Computed values

cation-codoped polar orthorhombic Hf0.5Zr0.5O2 containing Ba (6.25% of cation sites) and W (6.25% of cation sites) (stress-free, one quasi-random Hf14Zr14Ba2W2O64 cell, uniform polarization reversal with oxygen crossing the cation planes, through Pbcm) was studied in HSE06 on r²SCAN+rVV10 geometries (remark: not checked against measurements), where its energy barrier to polarisation reversal, ΔEb equals 148.2 meV per formula unit.
Within transition-state theory on HSE06-D3(BJ)//r²SCAN+rVV10, the etch step (*O)SiF3 + H(g) → *O• + SiHF3(g) (H• breaking the last Si-O back bond, from the Si side; once the site has reacted with 1 HF) on hydroxylated α-quartz SiO2(0001) (9.7 geminal silanols/nm²) (1.44 nm² cell) (remark: this method missed its lab check on barriers; a lower path may exist; semilocal DFT tends to lower or remove radicals' barriers; the products lie above the transition state) is found to have a log base 10 of the number of barrier crossings per second per open site from the gas at 25 °C and 1 Torr of -28.2, a log base 10 of the number of barrier crossings per second per open site from the gas at 250 °C and 1 Torr of -13.9 and a log base 10 of the number of barrier crossings per second per open site from the gas at 600 °C and 1 Torr of -6.4.